Pt4Mo (No. 87), (100) surface plane, 9.3-Å-thick slab
functional: DFT (PBEsol)
density of states within about 0.2 eV of the Fermi level: 0.879 states/eV per atom

Co2MoTi3 (No. 123), (101) surface plane, 5.7-Å-thick slab
functional: hybrid DFT (HSE06)
density of states within about 0.2 eV of the Fermi level: 0.620 states/eV per atom

YbZnSn (P63mc), (10-10) surface, 11.9 Å film
functional: hybrid DFT (HSE06)
remark: doubtful
density of states within about 0.2 eV of the Fermi level: 0.402 states/eV per atom

Au3Sr (No. 166), (10-10) surface plane, 12.1-Å-thick slab
functional: DFT (r2SCAN)
density of states within about 0.2 eV of the Fermi level: 0.258 states/eV per atom

IrRu2 (No. 164), (10-10) surface plane, 9.4-Å-thick slab
functional: DFT (LDA)
density of states within about 0.2 eV of the Fermi level: 1.318 states/eV per atom

RuV3Zr2 (No. 194), (10-10) surface plane, 13.6-Å-thick slab
functional: SG4
density of states within about 0.2 eV of the Fermi level: 1.113 states/eV per atom

Ni4MgAs2 (No. 136), (001) surface plane, 9.1-Å-thick slab
functional: DFT (PBEsol)
density of states within about 0.2 eV of the Fermi level: 0.746 states/eV per atom

Ni2Si (dinickel silicide) (No. 189), (10-10) surface plane, 5.5-Å-thick slab
functional: DFT (r2SCAN)
density of states within about 0.2 eV of the Fermi level: 0.649 states/eV per atom

VMoN2 (P-6m2), (11-20) surface, 7.0 Å film
functional: EV93
density of states within about 0.2 eV of the Fermi level: 0.574 states/eV per atom

Y3C2 (No. 166)
functional: r²SCAN+SOC
density of states within about 0.2 eV of the Fermi level: 0.260 states/eV per atom

W5Ta3 (No. 123)
functional: DFT (PBEsol)
density of states within about 0.2 eV of the Fermi level: 0.448 states/eV per atom

Ti3ZrN4 (No. 139), (100) surface plane, 8.6-Å-thick slab
functional: DFT (r2SCAN)
density of states within about 0.2 eV of the Fermi level: 0.480 states/eV per atom

AlCuNiIr (No. 216), (110) surface plane, 4.1-Å-thick slab
functional: DFT (PBEsol)
density of states within about 0.2 eV of the Fermi level: 1.012 states/eV per atom

GaCu2La2 (No. 127), (101) surface plane, 7.0-Å-thick slab
functional: DFT (PBEsol)
density of states within about 0.2 eV of the Fermi level: 0.828 states/eV per atom

CuAu (No. 221), (110) surface plane, 8.6-Å-thick slab
functional: r²SCAN+SOC
remark: doubtful
density of states within about 0.2 eV of the Fermi level: 0.275 states/eV per atom

TaW4Ir5 (P4/mmm), (110) surface, 3.9 Å film
functional: optB88-vdW
density of states within about 0.2 eV of the Fermi level: 0.907 states/eV per atom

Al2GaCuRh2Hf3 (No. 38)
functional: HISS
density of states within about 0.2 eV of the Fermi level: 0.157 states/eV per atom

Ba4AsP (No. 123), (101) surface plane, 4.4-Å-thick slab
functional: WC
density of states within about 0.2 eV of the Fermi level: 1.643 states/eV per atom

Ga2Ni5Sb (No. 139), (100) surface plane, 5.6-Å-thick slab
functional: r²SCAN+rVV10
density of states within about 0.2 eV of the Fermi level: 0.695 states/eV per atom

La2CaP (No. 166)
functional: r²SCAN+SOC
density of states within about 0.2 eV of the Fermi level: 1.304 states/eV per atom
mean Fermi velocity: 2.028 10⁵ m/s

Pd5HfSc4 (No. 123)
functional: DFT (PBEsol)
density of states within about 0.2 eV of the Fermi level: 0.749 states/eV per atom

Bi2In6Ni (No. 189)
functional: DFT (LDA)
remark: doubtful
density of states within about 0.2 eV of the Fermi level: 0.411 states/eV per atom

ZnIrMnTi, (110)-cut slab, approximately 8 Å thick, with Hf on the outermost Ti sites
functional: DFT (PBEsol)
density of states within about 0.2 eV of the Fermi level: 0.838 states/eV per atom
spin polarisation near the Fermi level: -55.44 %
largest spin moment on one atom: 3.145 μB

Mo4W3Nb4 (No. 12), (110) surface plane, 13.3-Å-thick slab
functional: DFT (LDA)
density of states within about 0.2 eV of the Fermi level: 0.722 states/eV per atom